1. ZnY$_{4}$Se$_{7}$ (No. 8): DFT-PBEsol crystallographic density D$_{x}$ 5.641 g/cc, average distance from each atom to its closest neighbor 2.722 angstrom, unit cell dimension a 12.94 angstrom, cell parameter along the b axis 3.923 angstrom, length of lattice vector c 11.76 angstrom, lattice angle β of the conventional cell 106.1 degrees
2. ZnSi (No. 11): DFT-r2SCAN crystallographic density D$_{x}$ 4.323 g/cc, average distance from each atom to its closest neighbor 2.374 angstrom, unit cell dimension a 4.458 angstrom, cell parameter along the b axis 3.821 angstrom, length of lattice vector c 4.607 angstrom, lattice angle β of the conventional cell 113.8 degrees
3. InGa$_{3}$AlP$_{5}$ (No. 160): DFT-r2SCAN crystallographic density D$_{x}$ 3.929 g/cc, average distance from each atom to its closest neighbor 2.376 angstrom, unit cell dimension a 3.920 angstrom, length of lattice vector c 48.18 angstrom, mean bond length between the P site and its 4 nearest neighbours 2.405 angstrom
4. Sr2PtCoSi2 (P-4m2): DFT-r2SCAN crystallographic density D$_{x}$ 5.616 g/cc, average distance from each atom to its closest neighbor 2.632 angstrom, unit cell dimension a 3.946 angstrom, length of lattice vector c 9.217 angstrom, mean bond length between the Pt site and its 4 nearest neighbours 2.362 angstrom